DFT results

Calculations on defect chalcopyrite zinc indium selenide (-1% equibiaxial strain in (001)) with PET-OMAD-S (machine-learned potential) yield an energy relative to the unstrained structure of 0.804 meV per atom and a direction-averaged in-plane stress σip (positive for tension) of -0.497 GPa. Calculations on ScInAlN3 [#107] (+0.5% equibiaxial strain in (001)) with GGA-PBEsol yield an energy relative to the unstrained structure of 0.558 meV per atom and a direction-averaged in-plane stress σip (positive for tension) of 1.697 GPa.